Crystal  Case  Theory  Remark  Result
amorphous In-Ga oxide (In:Ga = 1:2)  O atom (bonded to 3 Ga; 2.94 Å from the defect) at an O vacancy (charge +2; the missing O was bonded to 3 Ga; nearest metals Ga at 2.2 Å, Ga at 2.6 Å, Ga at 2.6 Å, Ga at 3.1 Å and Ga at 3.2 Å)  r²SCAN  such values missed their lab check; a learned potential made the glass; includes a lasting rearrangement of the glass  oxygen-17 quadrupolar coupling C_Q 5.31 MHz; quadrupolar asymmetry 0.26
amorphous indium-zinc oxide (1:1 In:Zn)  O atom (bonded to 2 In and 2 Zn; 1.84 Å from the defect) at interstitial H (charge +1; as a hydroxyl; nearest metals In at 2.4 Å, Zn at 2.4 Å, In at 2.7 Å, Zn at 2.7 Å and In at 2.7 Å)  LAK on r2SCAN geometries  such values missed their lab check; a learned potential made the glass  oxygen-17 quadrupolar coupling C_Q -2.37 MHz
amorphous indium-zinc oxide (1:5 In:Zn)  O atom (bonded to 4 Zn; 2.84 Å from the defect) at an O vacancy holding one H (charge +1; as H on metal; the missing O was bonded to 4 Zn; nearest metals Zn at 1.9 Å, Zn at 2.0 Å, Zn at 2.0 Å, Zn at 2.6 Å and In at 3.0 Å)  HSE06 on r2SCAN geometries  such values missed their lab check; a learned potential made the glass  oxygen-17 quadrupolar coupling C_Q 4.28 MHz
a-In–Ga–Zn–O with cation ratio In:Ga:Zn = 5:1:6  O atom (bonded to 2 In and 1 Zn; 3.28 Å from the defect) at an O vacancy with one H 2.1 Å away (charge -1; as H on metal; the missing O was bonded to 2 In and 2 Zn; the metals nearest to the vacant site are In at 1.4 Å, Zn at 2.2 Å, Zn at 2.6 Å, Zn at 2.7 Å and In at 2.7 Å)  r²SCAN  such values missed their lab check; a learned potential made the glass; the structure isn't a minimum in HSE06; it may ionize in a larger cell; metals trap two of the electrons, and in HSE06 such forms are almost never as stable as charge +1  oxygen-17 quadrupolar coupling C_Q 5.43 MHz; quadrupolar asymmetry 0.54
amorphous indium-zinc oxide (2:1 In:Zn)  O atom (bonded to 3 In at 2.07 to 2.20 Å), undefected host, quenched structure no. 5  r²SCAN  such values missed their lab check; a learned potential made the glass; the sign means little, as η is near 1  oxygen-17 quadrupolar coupling C_Q -3.25 MHz; quadrupolar asymmetry 0.97
a-In–Ga–Zn–O with cation ratio In:Ga:Zn = 1:2:1  O atom (bonded to 2 Ga and 1 Zn at 1.82 to 1.91 Å), undefected host, quenched structure no. 8  HSE06 on r2SCAN geometries  such values missed their lab check; a learned potential made the glass  oxygen-17 quadrupolar coupling C_Q 6.19 MHz
a-In–Ga–Zn–O with cation ratio In:Ga:Zn = 3:2:1  O atom (bonded to 2 In and 1 Ga at 1.91 to 2.17 Å), undefected host, quenched structure no. 5  HSE06 on r2SCAN geometries  such values missed their lab check; a learned potential made the glass  oxygen-17 quadrupolar coupling C_Q 2.32 MHz
amorphous gallium-zinc oxide (1:2 Ga:Zn)  O atom (bonded to 1 Ga and 2 Zn at 1.81 to 1.92 Å), undefected host, quenched structure no. 7  r²SCAN  such values missed their lab check; a learned potential made the glass  oxygen-17 quadrupolar coupling C_Q 4.37 MHz; quadrupolar asymmetry 0.29
a-In–Ga–Zn–O with cation ratio In:Ga:Zn = 4:2:3  O atom (bonded to 2 In, 1 Ga and 1 Zn; 3.97 Å from the defect) at interstitial H (charge -1; as a hydroxyl; nearest metals Zn at 2.4 Å, In at 2.7 Å, In at 2.8 Å, In at 2.8 Å and Ga at 3.4 Å)  r²SCAN  such values missed their lab check; a learned potential made the glass; it may ionize in a larger cell; metals trap two of the electrons, and in HSE06 such forms are almost never as stable as charge +1; includes a lasting rearrangement of the glass  oxygen-17 quadrupolar coupling C_Q -3.28 MHz; quadrupolar asymmetry 0.16
amorphous gallium-zinc oxide (2:1 Ga:Zn)  O atom (bonded to 2 Ga and 1 Zn at 1.84 to 2.00 Å), undefected host, quenched structure no. 6  r²SCAN  such values missed their lab check; a learned potential made the glass  oxygen-17 quadrupolar coupling C_Q 4.98 MHz; quadrupolar asymmetry 0.79
amorphous indium-gallium oxide (3:1 In:Ga)  O atom (bonded to 3 In and 1 Ga; 2.58 Å from the defect) at an O vacancy with one H 3.2 Å away (charge -1; as H on metal; the missing O was bonded to 4 In; the metals nearest to the vacant site are In at 1.8 Å, In at 1.8 Å, In at 2.4 Å, In at 3.8 Å and In at 3.8 Å)  LAK on r2SCAN geometries  such values missed their lab check; a learned potential made the glass; metals trap two of the electrons, and in HSE06 such forms are almost never as stable as charge +1  oxygen-17 quadrupolar coupling C_Q -3.51 MHz
a-In–Ga–Zn–O with cation ratio In:Ga:Zn = 1:3:6  O atom (bonded to 1 Ga and 2 Zn; to 2 Ga and 1 Zn without the defect; 1.93 Å from the defect) at an O vacancy (charge +2; the missing O was bonded to 1 Ga and 3 Zn; nearest metals Zn at 2.2 Å, Ga at 2.3 Å, Zn at 2.5 Å, Zn at 2.6 Å and Ga at 3.1 Å)  LAK on r2SCAN geometries  such values missed their lab check; a learned potential made the glass; includes a lasting rearrangement of the glass  oxygen-17 quadrupolar coupling C_Q -4.84 MHz
a-In–Ga–Zn–O with cation ratio In:Ga:Zn = 2:1:1  O atom (bonded to 2 Ga and 1 Zn; to 2 Ga and 2 Zn without the defect; 2.45 Å from the defect) at an O vacancy holding two H (charge +2; as one H on metal and a hydroxyl; the missing O was bonded to 1 In, 2 Ga and 1 Zn; nearest metals Ga at 1.7 Å, Zn at 2.0 Å, In at 2.2 Å, Ga at 2.9 Å and In at 3.8 Å)  LAK on r2SCAN geometries  such values missed their lab check; a learned potential made the glass  oxygen-17 quadrupolar coupling C_Q 4.64 MHz
amorphous indium-gallium oxide (1:5 In:Ga)  O atom (neighbours Ga at 1.86 Å (which has 4 O), Ga at 2.00 Å (5 O), Ga at 2.05 Å (5 O), In at 2.42 Å (6 O); 2.88 Å from the defect) at interstitial H (charge -1; as H on metal; nearest metals Ga at 1.9 Å, In at 1.9 Å, Ga at 3.0 Å, Ga at 3.2 Å and Ga at 3.5 Å)  r²SCAN  such values missed their lab check; a learned potential made the glass; usually not the lowest form at this charge  oxygen-17 quadrupolar coupling C_Q 2.78 MHz; quadrupolar asymmetry 0.64
amorphous gallium-zinc oxide (5:1 Ga:Zn)  O atom (bonded to 2 Ga and 1 Zn; 3.14 Å from the defect) at interstitial H (charge -1; as a hydroxyl; nearest metals Ga at 2.4 Å, Ga at 2.5 Å, Ga at 2.5 Å, Ga at 2.6 Å and Zn at 2.6 Å)  HSE06 on r2SCAN geometries  such values missed their lab check; a learned potential made the glass; metals trap two of the electrons; includes a lasting rearrangement of the glass  oxygen-17 quadrupolar coupling C_Q 6.19 MHz
a-In–Ga–Zn–O with cation ratio In:Ga:Zn = 1:4:1  O atom (bonded to 2 In and 2 Ga at 1.89 to 2.55 Å), undefected host, quenched structure no. 3  HSE06 on r2SCAN geometries  such values missed their lab check; a learned potential made the glass  oxygen-17 quadrupolar coupling C_Q -3.31 MHz
amorphous indium-zinc oxide (5:1 In:Zn)  O atom (bonded to 4 In; 2.87 Å from the defect) at an O vacancy holding one H (charge +1; as H on metal; the missing O was bonded to 1 In and 2 Zn; nearest metals Zn at 1.8 Å, Zn at 1.9 Å, In at 2.0 Å, In at 3.2 Å and In at 3.7 Å)  LAK on r2SCAN geometries  such values missed their lab check; a learned potential made the glass  oxygen-17 quadrupolar coupling C_Q 2.08 MHz
a-In–Ga–Zn–O with cation ratio In:Ga:Zn = 1:3:2  O atom (neighbours Ga at 1.93 Å (which has 5 O), Ga at 1.99 Å (5 O), Ga at 2.03 Å (4 O), In at 2.28 Å (5 O); 2.35 Å from the defect) at an O vacancy (charge 0; the missing O was bonded to 1 In and 2 Ga; nearest metals Ga at 1.6 Å, Ga at 1.8 Å, In at 2.5 Å, Ga at 3.0 Å and Zn at 3.2 Å)  LAK on r2SCAN geometries  such values missed their lab check; a learned potential made the glass  oxygen-17 quadrupolar coupling C_Q -1.95 MHz; quadrupolar asymmetry 0.58
amorphous gallium-zinc oxide (1:1 Ga:Zn)  O atom (bonded to 2 Ga and 2 Zn at 1.85 to 2.15 Å) (the higher in coupling of 2 such), undefected host, quenched structure no. 3  r²SCAN  such values missed their lab check; a learned potential made the glass  oxygen-17 quadrupolar coupling C_Q 2.30 MHz; quadrupolar asymmetry 0.87
InGaZnO₄ (amorphous, low density, 5.53 g/cm³)  O atom (bonded to 1 In and 2 Ga; 2.84 Å from the defect) at an O vacancy with one H 2.6 Å away (charge -1; as H on metal; the missing O was bonded to 2 In and 1 Zn; the metals nearest to the vacant site are In at 1.5 Å, In at 1.9 Å, Zn at 3.3 Å, Zn at 3.4 Å and Zn at 3.5 Å)  LAK on r2SCAN geometries  such values missed their lab check; a learned potential made the glass; the structure isn't a minimum in HSE06; metals trap two of the electrons, and in HSE06 such forms are almost never as stable as charge +1  oxygen-17 quadrupolar coupling C_Q 5.02 MHz
amorphous indium-gallium oxide (1:1 In:Ga)  O atom (bonded to 2 In and 2 Ga at 1.99 to 2.23 Å), undefected host, quenched structure no. 7  HSE06 on r2SCAN geometries  such values missed their lab check; a learned potential made the glass  oxygen-17 quadrupolar coupling C_Q 2.18 MHz
amorphous indium-gallium oxide (2:1 In:Ga)  O atom (bonded to 2 In; to 3 In without the defect; 3.02 Å from the defect) at interstitial H (charge -1; as a hydroxyl; nearest metals Ga at 2.5 Å, In at 2.5 Å, In at 2.9 Å, In at 2.9 Å and Ga at 2.9 Å)  HSE06 on r2SCAN geometries  such values missed their lab check; a learned potential made the glass; metals trap two of the electrons, and in HSE06 such forms are almost never as stable as charge +1; includes a lasting rearrangement of the glass  oxygen-17 quadrupolar coupling C_Q 4.39 MHz
a-In–Ga–Zn–O with cation ratio In:Ga:Zn = 2:1:3  O atom (bonded to 4 Zn; 3.19 Å from the defect) at an O vacancy holding one H (charge -1; as H on metal; the missing O was bonded to 1 In and 3 Zn; nearest metals Zn at 2.0 Å, Zn at 2.2 Å, In at 2.2 Å, Zn at 2.4 Å and Zn at 3.2 Å)  r²SCAN  such values missed their lab check; a learned potential made the glass; it may ionize in a larger cell; metals trap two of the electrons, and in HSE06 such forms are almost never as stable as charge +1  oxygen-17 quadrupolar coupling C_Q -1.82 MHz; quadrupolar asymmetry 0.55
a-Ga₂O₃  O atom (bonded to 3 Ga at 1.84 to 2.17 Å), undefected host, quenched structure no. 8  r²SCAN  such values missed their lab check; a learned potential made the glass  oxygen-17 quadrupolar coupling C_Q 5.19 MHz; quadrupolar asymmetry 0.69
amorphous In-Ga-Zn oxide (In:Ga:Zn = 2:3:1)  O atom (bonded to 1 In and 2 Ga; to 2 In and 2 Ga without the defect; 2.17 Å from the defect) at an O vacancy (charge 0; the missing O was bonded to 2 In and 2 Ga; nearest metals In at 1.9 Å, Ga at 1.9 Å, Ga at 2.4 Å, In at 2.4 Å and In at 3.6 Å)  HSE06 on r2SCAN geometries  such values missed their lab check; a learned potential made the glass  oxygen-17 quadrupolar coupling C_Q 5.68 MHz
amorphous In2O3  O atom (of a hydroxyl; neighbours In at 2.28 Å (which has 7 O), In at 2.35 Å (6 O), In at 2.58 Å (4 O); H at 0.967 Å; 0.97 Å from the defect) at interstitial H (charge -1; as a hydroxyl; nearest metals In at 2.6 Å, In at 2.7 Å, In at 2.7 Å, In at 2.9 Å and In at 2.9 Å)  HSE06 on r2SCAN geometries  such values missed their lab check; a learned potential made the glass; metals trap two of the electrons, and in HSE06 such forms are almost never as stable as charge +1; includes a lasting rearrangement of the glass  oxygen-17 quadrupolar coupling C_Q -6.65 MHz; quadrupolar asymmetry 0.49
amorphous indium-zinc oxide (1:3 In:Zn)  O atom (bonded to 1 In and 3 Zn; 2.55 Å from the defect) at an O vacancy with one H 3.5 Å away (charge -1; as H on metal; the missing O was bonded to 1 In and 3 Zn; the metals nearest to the vacant site are Zn at 1.5 Å, Zn at 2.0 Å, Zn at 2.1 Å, In at 2.1 Å and In at 3.5 Å)  r²SCAN  such values missed their lab check; a learned potential made the glass; it may ionize in a larger cell; metals trap two of the electrons, and in HSE06 such forms are almost never as stable as charge +1  oxygen-17 quadrupolar coupling C_Q 3.07 MHz; quadrupolar asymmetry 0.57
amorphous Ga-Zn oxide (Ga:Zn = 1:5)  O atom (bonded to 1 Ga and 2 Zn; 2.98 Å from the defect) at interstitial H (charge -1; as a hydroxyl; nearest metals Ga at 2.2 Å, Ga at 2.5 Å, Zn at 2.6 Å, Zn at 2.6 Å and Zn at 2.9 Å)  r²SCAN  such values missed their lab check; a learned potential made the glass; it may ionize in a larger cell; metals trap two of the electrons, and in HSE06 such forms are almost never as stable as charge +1  oxygen-17 quadrupolar coupling C_Q 5.32 MHz; quadrupolar asymmetry 0.18